{"formula": "HgZnTe2", "sg": "R3m, rhombohedral", "case": "-1% biaxial strain in the (0001) plane", "xc": "DFT-PBE", "volume per atom [A^3/atom]": 32.4}
{"formula": "MoRuHfN3", "sg": "I4mm, tetragonal", "case": "at 4 GPa", "xc": "SevenNet-0 (machine-learned potential)", "remark": "doubtful: it relaxed to a cell whose proportions differ from the given one's by over 8%", "volume per atom [A^3/atom]": 10.9}
{"formula": "ZnCdCu2O4", "sg": "Pm, monoclinic", "xc": "r2SCAN+D4", "electronic density of states near the Fermi level (within about 0.2 eV) [states/eV per atom]": 0.766}
{"formula": "Pt2Pd", "sg": "P-3m1, trigonal", "case": "on the lattice of PdNi2", "xc": "PW91", "electronic density of states near the Fermi level (within about 0.2 eV) [states/eV per atom]": 1.225, "mean Fermi speed [10⁵ m/s]": 4.796}